Simulation summary

| crystal | symmetry | theory | remark | result |
|---|---|---|---|---|
| KLi<sub>2</sub>AcBi<sub>2</sub> | P-3m1, No. 164 | PET-OMat-S (machine-learned potential) | - | elastic stiffness constant C<sub>44</sub> 14.36 GPa; ν<sub>VRH</sub> 0.166; longitudinal wave speed c<sub>L</sub> in a polycrystal 2.655 km s⁻¹; transverse sound velocity v<sub>t</sub> of the polycrystalline aggregate 1.681 km s⁻¹; Debye characteristic temperature from elastic data 172.5 K |
| Cr<sub>3</sub>B<sub>2</sub> | P4/mbm, No. 127 | SevenNet-l3i5 (machine-learned potential) | - | elastic stiffness constant C<sub>44</sub> 187.5 GPa; ν<sub>VRH</sub> 0.289; longitudinal wave speed c<sub>L</sub> in a polycrystal 8.728 km s⁻¹; transverse sound velocity v<sub>t</sub> of the polycrystalline aggregate 4.755 km s⁻¹; Debye characteristic temperature from elastic data 757.9 K |
| ordered Hf<sub>0.5</sub>Ti<sub>0.5</sub>Ag | P4mm, No. 99 | PET-OMAD-S (machine-learned potential) | - | elastic stiffness constant C<sub>44</sub> 87.03 GPa; ν<sub>VRH</sub> 0.308; longitudinal wave speed c<sub>L</sub> in a polycrystal 4.312 km s⁻¹; transverse sound velocity v<sub>t</sub> of the polycrystalline aggregate 2.270 km s⁻¹; Debye characteristic temperature from elastic data 290.3 K |
| Co<sub>5</sub>Ga<sub>4</sub>Ge | P4/mmm, No. 123 | r²SCAN | doubtful | elastic stiffness constant C<sub>44</sub> 81.46 GPa; ν<sub>VRH</sub> 0.331; longitudinal wave speed c<sub>L</sub> in a polycrystal 5.475 km s⁻¹; transverse sound velocity v<sub>t</sub> of the polycrystalline aggregate 2.751 km s⁻¹; Debye characteristic temperature from elastic data 404.9 K |
| Rb<sub>2</sub>AsOF<sub>5</sub> | I4mm, No. 107 | PBEsol | - | elastic stiffness constant C<sub>44</sub> 8.18 GPa; ν<sub>VRH</sub> 0.315; longitudinal wave speed c<sub>L</sub> in a polycrystal 2.789 km s⁻¹; transverse sound velocity v<sub>t</sub> of the polycrystalline aggregate 1.450 km s⁻¹; Debye characteristic temperature from elastic data 186.3 K |
| NbGa | I4<sub>1</sub>/amd, No. 141 | PET-OMAD-S (machine-learned potential) | - | elastic stiffness constant C<sub>44</sub> 58.51 GPa; ν<sub>VRH</sub> 0.286; longitudinal wave speed c<sub>L</sub> in a polycrystal 5.581 km s⁻¹; transverse sound velocity v<sub>t</sub> of the polycrystalline aggregate 3.053 km s⁻¹; Debye characteristic temperature from elastic data 400.0 K |
| Cu4Ni | I4/m | EAM (force field) | - | elastic stiffness constant C<sub>44</sub> 87.79 GPa; ν<sub>VRH</sub> 0.311; longitudinal wave speed c<sub>L</sub> in a polycrystal 4.876 km s⁻¹; transverse sound velocity v<sub>t</sub> of the polycrystalline aggregate 2.554 km s⁻¹; Debye characteristic temperature from elastic data 375.2 K |
| chalcopyrite AgAlS<sub>2</sub> | - | PBEsol+D3 | - | elastic stiffness constant C<sub>44</sub> 23.12 GPa; ν<sub>VRH</sub> 0.393; longitudinal wave speed c<sub>L</sub> in a polycrystal 5.077 km s⁻¹; transverse sound velocity v<sub>t</sub> of the polycrystalline aggregate 2.134 km s⁻¹; Debye characteristic temperature from elastic data 262.7 K |
| Hf<sub>2</sub>Ir | I4/mmm, No. 139 | MACE-MPA-0 (machine-learned potential) | - | elastic stiffness constant C<sub>44</sub> 75.83 GPa; ν<sub>VRH</sub> 0.344; longitudinal wave speed c<sub>L</sub> in a polycrystal 4.114 km s⁻¹; transverse sound velocity v<sub>t</sub> of the polycrystalline aggregate 2.005 km s⁻¹; Debye characteristic temperature from elastic data 251.9 K |
| KNaTeBr<sub>6</sub> | P312, No. 149 | PET-OMat-S (machine-learned potential) | - | elastic stiffness constant C<sub>44</sub> 3.61 GPa; ν<sub>VRH</sub> 0.329; longitudinal wave speed c<sub>L</sub> in a polycrystal 2.019 km s⁻¹; transverse sound velocity v<sub>t</sub> of the polycrystalline aggregate 1.019 km s⁻¹; Debye characteristic temperature from elastic data 100.3 K |
| ScPd<sub>6</sub>Sn<sub>2</sub> | P-62m, No. 189 | SevenNet-0 (machine-learned potential) | - | elastic stiffness constant C<sub>44</sub> 19.10 GPa; ν<sub>VRH</sub> 0.419; longitudinal wave speed c<sub>L</sub> in a polycrystal 4.029 km s⁻¹; transverse sound velocity v<sub>t</sub> of the polycrystalline aggregate 1.508 km s⁻¹; Debye characteristic temperature from elastic data 197.6 K |
| In<sub>2</sub>AlNAs<sub>2</sub> | P3m1, No. 156 | PET-MAD-S 1.6 (machine-learned potential) | - | elastic stiffness constant C<sub>44</sub> 29.04 GPa; ν<sub>VRH</sub> 0.303; empirical Vickers hardness estimate 5.211 GPa; longitudinal wave speed c<sub>L</sub> in a polycrystal 4.800 km s⁻¹; transverse sound velocity v<sub>t</sub> of the polycrystalline aggregate 2.552 km s⁻¹; Debye characteristic temperature from elastic data 303.2 K |
| YNi<sub>2</sub>Ga | R-3m, No. 166 | MACE-MPA-0 (machine-learned potential) | - | elastic stiffness constant C<sub>44</sub> 36.43 GPa; ν<sub>VRH</sub> 0.309; longitudinal wave speed c<sub>L</sub> in a polycrystal 4.742 km s⁻¹; transverse sound velocity v<sub>t</sub> of the polycrystalline aggregate 2.494 km s⁻¹; Debye characteristic temperature from elastic data 322.2 K |
| CuGa<sub>4</sub> | P3<sub>1</sub>21, No. 152 | PET-OMat-S (machine-learned potential) | - | elastic stiffness constant C<sub>44</sub> 12.72 GPa; highest zone-center phonon frequency of the computed cell 199.0 cm⁻¹; ν<sub>VRH</sub> 0.389; longitudinal wave speed c<sub>L</sub> in a polycrystal 3.410 km s⁻¹; transverse sound velocity v<sub>t</sub> of the polycrystalline aggregate 1.454 km s⁻¹; Debye characteristic temperature from elastic data 188.3 K |
| MgAgZn2 | I-4m2 | PET-OMat-S (machine-learned potential) | - | elastic stiffness constant C<sub>44</sub> 28.05 GPa; ν<sub>VRH</sub> 0.352; longitudinal wave speed c<sub>L</sub> in a polycrystal 3.770 km s⁻¹; transverse sound velocity v<sub>t</sub> of the polycrystalline aggregate 1.803 km s⁻¹; Debye characteristic temperature from elastic data 235.9 K |
| ZrNiCuAl | F-43m | PBEsol | - | elastic stiffness constant C<sub>44</sub> 62.77 GPa; ν<sub>VRH</sub> 0.350; longitudinal wave speed c<sub>L</sub> in a polycrystal 5.655 km s⁻¹; transverse sound velocity v<sub>t</sub> of the polycrystalline aggregate 2.718 km s⁻¹; Debye characteristic temperature from elastic data 375.2 K |
| Ta<sub>6</sub>V<sub>7</sub> | R-3m, No. 166 | PET-OMat-S (machine-learned potential) | - | elastic stiffness constant C<sub>44</sub> 52.54 GPa; ν<sub>VRH</sub> 0.368; longitudinal wave speed c<sub>L</sub> in a polycrystal 4.647 km s⁻¹; transverse sound velocity v<sub>t</sub> of the polycrystalline aggregate 2.123 km s⁻¹; Debye characteristic temperature from elastic data 284.2 K |
| Sc5Al3 | P4/mmm | PET-OMAD-S (machine-learned potential) | - | elastic stiffness constant C<sub>44</sub> 69.89 GPa; ν<sub>VRH</sub> 0.265; longitudinal wave speed c<sub>L</sub> in a polycrystal 5.928 km s⁻¹; transverse sound velocity v<sub>t</sub> of the polycrystalline aggregate 3.350 km s⁻¹; Debye characteristic temperature from elastic data 407.2 K |
| Ni<sub>7</sub>GaAs<sub>2</sub> | I4/mmm, No. 139 | PET-OMat-S (machine-learned potential) | - | elastic stiffness constant C<sub>44</sub> 86.64 GPa; ν<sub>VRH</sub> 0.353; longitudinal wave speed c<sub>L</sub> in a polycrystal 5.284 km s⁻¹; transverse sound velocity v<sub>t</sub> of the polycrystalline aggregate 2.517 km s⁻¹; Debye characteristic temperature from elastic data 361.7 K |
| TiV<sub>2</sub>Ir | F-43m, No. 216 | PBEsol | - | elastic stiffness constant C<sub>44</sub> 74.22 GPa; ν<sub>VRH</sub> 0.331; longitudinal wave speed c<sub>L</sub> in a polycrystal 5.790 km s⁻¹; transverse sound velocity v<sub>t</sub> of the polycrystalline aggregate 2.913 km s⁻¹; Debye characteristic temperature from elastic data 407.2 K |
| NbCu<sub>2</sub>Zn<sub>3</sub> | P4/mmm, No. 123 | MACE-MPA-0 (machine-learned potential) | doubtful: it relaxed to a cell whose proportions differ from the given one's by over 8% | elastic stiffness constant C<sub>44</sub> 101.8 GPa; ν<sub>VRH</sub> 0.328; longitudinal wave speed c<sub>L</sub> in a polycrystal 4.958 km s⁻¹; transverse sound velocity v<sub>t</sub> of the polycrystalline aggregate 2.506 km s⁻¹; Debye characteristic temperature from elastic data 346.8 K |
| HgPo | P3<sub>1</sub>21, No. 152 | PET-MAD-S 1.6 (machine-learned potential) | - | elastic stiffness constant C<sub>44</sub> 14.85 GPa; ν<sub>VRH</sub> 0.276; longitudinal wave speed c<sub>L</sub> in a polycrystal 1.643 km s⁻¹; transverse sound velocity v<sub>t</sub> of the polycrystalline aggregate 0.914 km s⁻¹; Debye characteristic temperature from elastic data 93.13 K |
| MnFe<sub>2</sub>Pt | I4/mmm, No. 139 | MACE-MPA-0 (machine-learned potential) | not the ground state; doubtful: it relaxed to a cell whose proportions differ from the given one's by over 8% | elastic stiffness constant C<sub>44</sub> 105.3 GPa; ν<sub>VRH</sub> 0.281; longitudinal wave speed c<sub>L</sub> in a polycrystal 4.648 km s⁻¹; transverse sound velocity v<sub>t</sub> of the polycrystalline aggregate 2.567 km s⁻¹; Debye characteristic temperature from elastic data 362.1 K |
| InSiCN | P3m1 | r²SCAN | - | elastic stiffness constant C<sub>44</sub> 77.76 GPa; ν<sub>VRH</sub> 0.251; longitudinal wave speed c<sub>L</sub> in a polycrystal 7.535 km s⁻¹; transverse sound velocity v<sub>t</sub> of the polycrystalline aggregate 4.347 km s⁻¹; Debye characteristic temperature from elastic data 617.2 K |